Simulation summary

When Ge on Si's site at the Si core of the Lomer edge dislocation in SiC (F-43m) (Burgers vector 1/2⟨110⟩, line along ⟨110⟩, glide plane (001), core structure: 5/7 ring, one defect per 12.3 Å of line) is calculated with DFT (r2SCAN) (remark: this method missed its lab check in Si; the crystal between the cell's cores is strongly sheared), the binding energy to the dislocation (positive if they attract, charge 0) is 0.44 eV. When interstitial Be at the Ga core of the 90° Shockley partial in GaAs (F-43m, no. 216) (Burgers vector 1/6⟨112⟩, line along ⟨110⟩, glide plane (111), core structure: glide set, with the double-period reconstruction, one defect per 16.0 Å of line) is calculated with DFT (r2SCAN) (remark: this method missed its lab check in Si; includes the potential of a charged line, which depends on the cell), the binding energy to the dislocation (positive if they attract, charge +2) is 1.44 eV.